{"compound": "monoclinic cadmium metatantalate (CdTa₂O₆)", "space_group": "C2/m", "system": "same cell size and shape as CdV₂O₆", "method": "DFT-PBEsol", "mean distance to the nearest neighbour [Å]": 1.883, "mean distance from the Ta site to its 4 nearest neighbours [Å]": 1.865}
{"compound": "orthorhombic FeAlTiO₅", "space_group": "Cmc2₁", "method": "PBE+U", "net magnetic moment [μB per atom]": 0.62}
{"compound": "tetragonal PtHgPb₄", "space_group": "I422", "method": "DFT-PBEsol", "volume [Å³ per atom]": 25.5}
{"compound": "tetragonal Mg₂Tm₁₂V₂Fe", "space_group": "I4/mmm", "method": "DFT-PBE", "lattice constant a [Å]": 9.942, "lattice constant c [Å]": 9.125}
{"compound": "rhombohedral sodium metathioantimonite (NaSbS₂)", "space_group": "R3̄m", "method": "rev-vdW-DF2", "mean electron effective mass [electron masses]": 0.24}
{"compound": "hexagonal ordered Ru₂Ge₀.₅Si₀.₅", "space_group": "P6̄m2", "method": "PW91", "net magnetic moment [μB per atom]": 0.26}
{"compound": "iron monoselenide (FeSe)", "system": "2D sheet", "method": "hybrid DFT (HSE06)", "remark": "doubtful", "calculated band gap [eV]": 0.00}
{"compound": "MoTe2", "system": "sheet", "method": "PBE+SOC", "hole mass (harmonic mean over directions) [m_e]": 0.637}
{"compound": "cubic lead nickel tungstate (Pb₂NiWO₆)", "space_group": "Fm3̄m", "system": "+1% [001] uniaxial strain", "method": "DFT-PBEsol", "remark": "doubtful", "mean electron effective mass [electron masses]": 0.71}
{"compound": "orthorhombic ordered Sc₀.₈In₀.₂N", "space_group": "Immm", "method": "DFT-PBEsol", "volume [Å³ per atom]": 11.4}
{"compound": "monoclinic TaMoAs₂Cl₂", "space_group": "Cm", "system": "-1.2% [001] uniaxial strain", "method": "PBE+D3(BJ)", "volume [Å³ per atom]": 18.4}
{"compound": "monoclinic Al₂TaNbO₈", "space_group": "Cm", "system": "(010)-plane biaxial strain: -2.4%", "method": "HSE06@PBE", "calculated smallest direct gap [eV]": 5.959}